compound	case	method	remark	thermochemical threshold energy at 0 K [eV]
gas-phase dissociative ionization e⁻ + SnH2Et2 → SnH2Et + C2H5⁺ + 2 e⁻	-	r²SCAN-D4//ωB97X-D3(BJ)	not checked against measurements	10.72
gas-phase ion-pair formation e⁻ + GaMe2(NMe2) → GaMe(NMe2)⁺ + CH3⁻ + e⁻	-	CCSD(T)//ωB97X-D3(BJ)	not checked against measurements	9.39
gas-phase dissociative ionization e⁻ + 1-C6H12 → CH2CHCH2CH2 + C2H5⁺ + 2 e⁻	parent molecule: 1-hexene	r²SCAN-D4//ωB97X-D3(BJ)	-	11.60
dissociative ionization of gaseous Co(SiH₃)(CO)₃ by electron impact to give Co(SiH₃)(CO)₂ + CO⁺ + 2 e⁻	-	PBE0-D3(BJ)//ωB97X-D3(BJ)	not checked against measurements; the double hybrid and the other functionals disagree; a ground state's spin is unsure	15.44
electron ionization of gaseous AuI with loss of a neutral iodine atom to leave Au⁺ + 2e⁻	-	CCSD(T)//ωB97X-D3(BJ)	not checked against measurements; includes a large, rough spin-orbit shift	11.47
gas-phase dissociative ionization e⁻ + GaMe2(SiMe3) → GaMe2 + SiMe3⁺ + 2 e⁻	-	r²SCAN-D4//ωB97X-D3(BJ)	not checked against measurements	9.04
the gas-phase dissociative ionization e⁻ + SiF2(OH)2 → SiF2(OH) + OH⁺ + 2 e⁻	-	r²SCAN-D4//ωB97X-D3(BJ)	not checked against measurements	18.66
gas-phase dissociative ionization e⁻ + BH(NMe2) → BH⁺ + NMe2 + 2 e⁻	-	r²SCAN-D4//ωB97X-D3(BJ)	not checked against measurements	14.31
gas-phase EI fragmentation pathway GeH₃(NH₂) + e⁻ → [GeH₃]⁺ + NH₂ + 2e⁻	-	CCSD(T)//ωB97X-D3(BJ)	not checked against measurements	11.54
the gas-phase dissociative electron attachment e⁻ + AlCl(PH3) → AlCl⁻ + PH3	-	r²SCAN-D4//ωB97X-D3(BJ)	not checked against measurements	-0.19
gas-phase dissociative electron attachment e⁻ + AlH2(SMe) → AlH2⁻ + SMe	-	B2GP-PLYP-D3(BJ)//ωB97X-D3(BJ)	not checked against measurements	2.92
gas-phase dissociative ionization e⁻ + MoO(Me-amd)2 → MoO(Me-amd) + Me-amd⁺ (rearranged) + 2 e⁻	Me-amd: N,N'-dimethylacetamidinato	B2GP-PLYP-D3(BJ)//ωB97X-D3(BJ)	not checked against measurements	13.04
the gas-phase ion-pair formation e⁻ + ClF5 → ClF4⁺ + F⁻ + e⁻	-	B2GP-PLYP-D3(BJ)//ωB97X-D3(BJ)	not checked against measurements	9.43
electron-impact ion-pair formation from gas-phase Mo(CO)₂(NO) producing Mo(CO)(NO)⁻ and CO⁺	-	B2GP-PLYP-D3(BJ)//ωB97X-D3(BJ)	not checked against measurements; spin-contaminated	13.97
electron ionization of gaseous CrCl with loss of a neutral chlorine atom to leave Cr⁺ + 2e⁻	-	B2GP-PLYP-D3(BJ)//ωB97X-D3(BJ)	not checked against measurements	10.61
e + PO₂I → I + PO₂+ + 2e (dissociative ionization, gas phase)	-	ωB97M-V//ωB97X-D3(BJ)	not checked against measurements	12.91